Computed values

* diamond cubic Si (space group Fd-3m), Ga on Si's site next to a vacancy of Si, charge -1, spin 1, about C3v symmetry, nucleus: Si with 3 Si at 2.37 Å, with the most spin, mean of 3 alike: PBEsol on HSE06 geometries (remark: the isotropic part lacks core polarization) A$_{iso}$(²⁹Si) -191 MHz, anisotropic ²⁹Si hyperfine constant b (A∥ = a + 2b) -14.4 MHz
* sinoite (Si$_{2}$N$_{2}$O), silicon-site vacancy (VSi), charge -1, spin 1/2, about C1 symmetry, nucleus: Si with 1 O at 1.63 Å and 3 N at 1.72 to 1.73 Å, 3.7 Å from the atom with the most spin: PBEsol on HSE06 geometries (remark: this charge is never the stable one; the isotropic part lacks core polarization) A$_{iso}$(²⁹Si) 1.84 MHz, anisotropic ²⁹Si hyperfine constant b (A∥ = a + 2b) 0.23 MHz
* α-quartz SiO$_{2}$ (space group P3$_{2}$21, #154), boron on the silicon site complexed with interstitial copper (B$_{Si}$–Cu$_{i}$), charge +1, spin 1/2, about C1 symmetry, nucleus: Si with 4 O at 1.60 to 1.66 Å, 3.4 Å from the atom with the most spin: DD-PBE0 on HSE06 geometries (remark: the isotropic part lacks core polarization) A$_{iso}$(²⁹Si) -3.82 MHz, anisotropic ²⁹Si hyperfine constant b (A∥ = a + 2b) -0.72 MHz
* 4H-SiC (space group P6$_{3}$mc, #186), fluorine on the carbon site complexed with a silicon-site vacancy (FC–VSi), 4H polytype, charge +1, spin 1, on the hexagonal site of Si and the quasi-cubic site of C, about Cs symmetry, nucleus: Si with 4 C at 1.83 to 1.90 Å, 1.83 Å from the atom with the most spin, mean of 2 alike, the lower in isotropic coupling's size of 2 such: PBEsol on HSE06 geometries (remark: the isotropic part lacks core polarization) A$_{iso}$(²⁹Si) 7.06 MHz, anisotropic ²⁹Si hyperfine constant b (A∥ = a + 2b) -0.56 MHz
* beta-Si$_{3}$N$_{4}$ (space group P6$_{3}$/m, #176), hafnium on the silicon site (HfSi), charge -1, spin 1/2, about Cs symmetry, nucleus: Si with 4 N at 1.65 to 1.75 Å, 3.06 Å from the atom with the most spin, mean of 2 alike: PBEsol on HSE06 geometries (remark: the isotropic part lacks core polarization) A$_{iso}$(²⁹Si) -66.7 MHz, anisotropic ²⁹Si hyperfine constant b (A∥ = a + 2b) -2.99 MHz